{"compound": "FeO₄Rb₂", "space_group": "Cmcm", "system": "spin-polarized, FM", "method": "AM05", "volume [Å³/atom]": 19.7}
{"compound": "CaFeSi₂", "space_group": "Cmcm", "system": "at p = 7.5 GPa", "method": "GGA-PBEsol", "net moment [μB/atom]": 0.00}
{"compound": "AuIrZr₂", "space_group": "Pmc2₁", "method": "HSE06 hybrid DFT", "volume [Å³/atom]": 19.3}
{"compound": "LaGd5IrSe2", "space_group": "Amm2", "method": "BEEF-vdW", "net moment [μB/atom]": 4.08}
{"compound": "AuRh₇", "space_group": "Fm3̄m", "method": "r2SCAN meta-GGA", "energy of formation [eV/atom]": 0.11}
{"compound": "BaSrHg2Sb2", "space_group": "P-3m1", "method": "GGA-PBEsol", "density of states within about 0.2 eV of the Fermi level [states/eV per atom]": 0.354}
{"compound": "AsB₃InP₃", "space_group": "Cm", "system": "at p = 4 GPa", "method": "r2SCAN meta-GGA", "longest distance from B to its first shell of neighbours [Å]": 2.235, "change in volume [%]": -3.294}
{"compound": "C₄Hf₂NbSc", "space_group": "P2/m", "method": "GGA-PBEsol", "volume [Å³/atom]": 11.8}